DFT results

formula & symmetry & system & theory & remark & formation energy [eV] \\
\hline
InGa4AlP6 & Pmm2 & neutral Al-on-Ga antisite (site 4 of 4), 24-atom cell, from the pure elements & DFT (PBEsol) & - & -0.33 \\
BaHf₄S₈ & #166 & neutral vacancy on the S sublattice (site 1 of 2), 26-atom cell, μi = μi(pure element) & r2SCAN meta-GGA & - & 4.52 \\
MgCd₃Sn₂O₈ & #6 & neutral O interstitial, 56-atom cell, μi = μi(pure element) & DFT (PBEsol) & - & 1.40 \\
La₂AgCu₃Al₄ & #115 & neutral La antisite on the Cu site (4-fold site), 30-atom cell, μi = μi(pure element) & DFT (PBEsol) & - & 1.07 \\
GaAl₂As₃ & #36 & neutral vacancy on the As sublattice (next to 3 Al and 1 Ga), 72-atom cell, μi = μi(pure element) & r2SCAN+D4 & doubtful: it includes the strain energy of another functional's geometry & 4.38 \\
Pd₂CuIn & #123 & neutral vacancy on the Cu sublattice, 32-atom cell, μi = μi(pure element) & DFT (PBEsol) & - & 1.03 \\
LiLa2RuO6 & P21/c & neutral La vacancy, 40-atom cell, from the pure elements & r2SCAN+D3(BJ) & not the ground state; doubtful: it includes the strain energy of another functional's geometry & 12.00 \\
Cd₃Ga₂GeO₈ & #8 & neutral vacancy on the Cd sublattice (site 2 of 3), 28-atom cell, μi = μi(pure element) & r2SCAN+D3(BJ)-ATM & doubtful: it includes the strain energy of another functional's geometry & 4.27 \\